DFT results

PW6B95-D3(BJ)//ωB97X-D3(BJ) predicts that the entrance-channel complex of the gas-phase Zr(NH2)F3 + NH3 → Zr(NH2)2F2 + HF protolysis (spin multiplicity 1) (remark: not checked against measurements) has an enthalpy at 298 K relative to the separated reactants of -78.2 kJ/mol.
r2SCAN-D4//ωB97X-D3(BJ) gives the post-reactive complex for WOF4 + SiH(CH3)3 → WH(O)F3 + SiF(CH3)3 (ligand exchange, gas phase) (spin multiplicity 1) (remark: not checked against measurements) an enthalpy at 298 K relative to the separated reactants of -56.1 kJ/mol.
ωB97M-V//ωB97X-D3(BJ) gives the product complex of the gas-phase abstraction Ti(N(CH3)2)2Cl2 + OH → Ti(CH3NCH2)(N(CH3)2)Cl2 + H2O (doublet) (remark: not checked against measurements) an enthalpy at 298 K relative to the separated reactants of -261.9 kJ/mol.
PW6B95-D3(BJ)//ωB97X-D3(BJ) gives the entrance-channel complex of the gas-phase BBr2OCH3 + CH3OH → BBr(OCH3)2 + HBr protolysis (spin multiplicity 1) (remark: not checked against measurements) an enthalpy at 298 K relative to the separated reactants of -25.5 kJ/mol.
r2SCAN-D4//ωB97X-D3(BJ) gives the entrance-channel complex of the gas-phase Nb(OH)3Cl2 + H2O → Nb(OH)4Cl + HCl protolysis (spin multiplicity 1) (remark: not checked against measurements) an enthalpy at 298 K relative to the separated reactants of -57.6 kJ/mol.
PW6B95-D3(BJ)//ωB97X-D3(BJ) predicts that the product complex of the gas-phase ligand exchange TaF5 + GeH4 → TaHF4 + GeH3F (singlet) (remark: not checked against measurements) has an enthalpy at 298 K relative to the separated reactants of 68.1 kJ/mol.
ωB97M-V//ωB97X-D3(BJ) predicts that the reactant complex of the gas-phase reaction MoCp2 + B(OH)(OSiH3)2 → MoH(OB(OSiH3)2)Cp2 (triplet; second reactant: a molecular model of boron's hydroxyl; surface modeled: silica) (remark: not checked against measurements) has an enthalpy at 298 K relative to the separated reactants of -28.5 kJ/mol.
ωB97M-V//ωB97X-D3(BJ) predicts that the pre-reaction complex of the gas-phase ligand exchange VOCl3 + AlI3 → VOCl2I + AlClI2 (spin multiplicity 1) (remark: not checked against measurements) has an enthalpy at 298 K relative to the separated reactants of -52.6 kJ/mol.